DFT results

Boltzmann equation in r2SCAN predicts that chalcopyrite ZnSiSb2 (temperature: 300) has a mean lattice thermal conductivity at 300 K by the Boltzmann equation in r2SCAN of 20.55 W/(m K), a lattice thermal conductivity in its worst direction at 300 K by the Boltzmann equation in r2SCAN of 19.80 W/(m K), a ratio of the best direction's lattice thermal conductivity to the worst's at 300 K by the Boltzmann equation in r2SCAN of 1.06, a mean width of the phonons, as a share of their frequency, at 300 K by the Boltzmann equation in r2SCAN of 0.53 % and a share of the lattice thermal conductivity that is tunnelling between modes at 300 K by the Boltzmann equation in r2SCAN of 0.64 %.
r2SCAN gives the (10-11) facet of rhombohedral Mg10N (space group R-3m) a work function of 3.53 eV.